Within binary-encounter-Bethe (BEB) theory on Hartree-Fock orbitals with an ωB97M-V threshold, gaseous SiCl (name: chlorosilylidyne radical) (remark: not checked against measurements) is found to have a total electron ionization cross section at 8 eV of 0.173 Å², a total electron ionization cross section at 10 eV of 0.623 Å², a total electron ionization cross section at 12 eV of 1.06 Å², a total electron ionization cross section at 15 eV of 2.13 Å², a total electron ionization cross section at 20 eV of 3.89 Å² and a total electron ionization cross section at 30 eV of 5.93 Å².
Within binary-encounter-Bethe (BEB) theory on Hartree-Fock orbitals with an ωB97M-V threshold, gaseous Sn(OtBu) (name: (tert-butoxo)tin) (remark: not checked against measurements) is found to have a total electron ionization cross section at 8 eV of 0.519 Å², a total electron ionization cross section at 10 eV of 1.12 Å², a total electron ionization cross section at 12 eV of 1.79 Å², a total electron ionization cross section at 15 eV of 3.29 Å², a total electron ionization cross section at 20 eV of 6.79 Å² and a total electron ionization cross section at 30 eV of 11.7 Å².